With r2SCAN on r2SCAN+rVV10 geometries, we obtain for a C atom (bonded to 3 H and C; 1.6 Å above the adsorbate-free surface's top heavy atom) of intact adsorbed Hf(NEt2)4 on hydroxylated m-HfO$_2$($\bar{1}$11) slab with 2.3 singly coordinated and 2.3 bridge-bonded OH groups per nm² of surface (0.57 nm⁻² coverage) (remark: at best metastable, as a reacted form is lower) a ground-state QTAIM charge of C of 0.07 e, a Bader charge of C with the core hole (hole charge included) of -1.10 e and an extra electrons in the adsorbate's Bader volumes with the core hole relative to the ground state (overestimate of charge transfer) of 0.10.
Calculations on a C atom (in C4H10AlO; bonded to 3 H and C; one of 2 alike) of the adsorbed product of the step AlMe2(OiPr) → AlMe(OiPr)* + Me* on clean (111) surface of platinum (0.94 nm⁻² coverage) with r2SCAN on r2SCAN+rVV10 geometries (remark: the program warned about the relaxation's electronic state; the product may have lower forms) yield a ground-state QTAIM charge of C of -0.01 e, a Bader charge of C with the core hole (hole charge included) of -1.09 e, an extra electrons in the adsorbate's Bader volumes with the core hole relative to the ground state (overestimate of charge transfer) of 0.40 and an initial-state C 1s CLS range over like atoms (max − min) of 0.24 eV.
Calculations on an Au substitutional on Si in 4H-silicon carbide (4H polytype, charge -3, on the Si site with 4 C at 1.89 to 1.90 Å, atom: C with 3 Si at 1.80 Å and 1 Au at 2.18 Å, 2.2 Å from the defect) with DFT (r2SCAN) yield a C Bader charge q (ground state) of -2.48 e and a change in C Bader charge relative to the perfect crystal of 0.25 e.
Calculations on a C atom (bonded to 2 H and 2 F) of intact adsorbed CH2F2 on clean (0001) face of Al$_2$O$_3$ in the alpha phase (0.73 nm⁻² coverage) with r2SCAN on r2SCAN+rVV10 geometries (remark: less sure, as electrons probably drifted into a level that the hole pulls down) yield a Bader charge of C with the core hole (hole charge included) of 0.13 e and an extra electrons in the adsorbate's Bader volumes with the core hole relative to the ground state (overestimate of charge transfer) of 0.31.
With r2SCAN on r2SCAN+rVV10 geometries, we obtain for a C atom (bonded to H and 2 N; C-N 1.31 to 1.36 Å) of intact adsorbed 1,2,4-triazole on F-terminated amorphous SiO$_2$ (4.1 F nm⁻²) (0.69 nm⁻² coverage) (remark: one small patch, and a learned potential made the glass; the surface is metastable, as it has a lower form) a ground-state QTAIM charge of C of 1.07 e, a Bader charge of C with the core hole (hole charge included) of -0.18 e and an extra electrons in the adsorbate's Bader volumes with the core hole relative to the ground state (overestimate of charge transfer) of 0.10.
With r2SCAN on r2SCAN+rVV10 geometries, we obtain for a C atom (in C5H15N2Sn; bonded to 3 H and N; one of 4 alike) of the adsorbed product of the step O-H* + SnMe(NMe2)3 → O-SnMe(NMe2)2* + HNMe2 on hydroxyl-covered wurtzite-type ZnO(0001) bearing 5.6 bridge-bonded OH groups per square nanometer (0.92 nm⁻² coverage) (remark: the slab has an unscreened polarization field; the product may have lower forms) a ground-state QTAIM charge of C of 0.40 e, a Bader charge of C with the core hole (hole charge included) of -0.75 e, an extra electrons in the adsorbate's Bader volumes with the core hole relative to the ground state (overestimate of charge transfer) of 0.16 and an initial-state C 1s CLS range over like atoms (max − min) of 0.33 eV.
Calculations on a C atom (in C4H10AlO; bonded to 3 H and Al) of the adsorbed product of the step AlMe2(OiPr) → AlMe(OiPr)* + Me* on bare Al(111) (coverage 0.91 per nm²) with r2SCAN on r2SCAN+rVV10 geometries (remark: the product may have lower forms) yield a ground-state QTAIM charge of C of -0.73 e.
Calculations on a C atom (bonded to H and 2 C, and to 2 Ru of the surface) of intact adsorbed (benzene)(1,3-cyclohexadiene)ruthenium on clean (0001) surface of ruthenium (0.99 nm⁻² coverage) with r2SCAN on r2SCAN+rVV10 geometries (remark: partly dissociated, with a bond stretched by over 18%) yield a ground-state QTAIM charge of C of -0.21 e.
Calculations on a C atom (in a molecule with no bond to the surface; bonded to 3 H and S) of intact adsorbed MeSO3H on Si(100)(2×1) with 0.5 ML OH and 0.5 ML H paired on each dimer, with OH confined to one side of the row (0.85 nm⁻² coverage) with r2SCAN on r2SCAN+rVV10 geometries (remark: the surface is metastable, as it has a lower form; at best metastable, as a reacted form is lower) yield a ground-state QTAIM charge of C of -0.19 e, a Bader charge of C with the core hole (hole charge included) of -1.21 e and an extra electrons in the adsorbate's Bader volumes with the core hole relative to the ground state (overestimate of charge transfer) of 0.08.
Calculations on a C atom (bonded to 2 H, O and C) of intact adsorbed EtOH on AlN(0001), with three F for every four top Al atoms (coverage 1.00 per nm²) with r2SCAN on r2SCAN+rVV10 geometries (remark: the slab has an unscreened polarization field; a bond of the surface opens) yield a ground-state QTAIM charge of C of 0.36 e, a Bader charge of C with the core hole (hole charge included) of -0.62 e and an extra electrons in the adsorbate's Bader volumes with the core hole relative to the ground state (overestimate of charge transfer) of 0.11.
With r2SCAN on r2SCAN+rVV10 geometries, we obtain for a C atom (bonded to 3 H and C; one of 4 alike) of intact adsorbed Hf(NEtMe)4 on clean (111) surface of copper (0.67 nm⁻² coverage) (remark: the hole is probably overscreened in this small cell; a charge-transfer final state, so the main line may lie higher) a Bader charge of C with the core hole (hole charge included) of -1.13 e and an extra electrons in the adsorbate's Bader volumes with the core hole relative to the ground state (overestimate of charge transfer) of 0.61.
With r2SCAN on r2SCAN+rVV10 geometries, we obtain for a C atom (bonded to O and Mo; C-O 1.15 Å, C-Mo 1.98 Å; one of 3 alike) of intact adsorbed Mo(CO)6 on bare (0001) face of beta-Si$_3$N$_4$ (0.67 nm⁻² coverage) (remark: the surface is metastable, as it has a lower form; at best metastable, as a reacted form is lower) a ground-state QTAIM charge of C of 0.84 e, a Bader charge of C with the core hole (hole charge included) of 0.24 e, an extra electrons in the adsorbate's Bader volumes with the core hole relative to the ground state (overestimate of charge transfer) of 0.42 and an initial-state C 1s CLS range over like atoms (max − min) of 0.13 eV.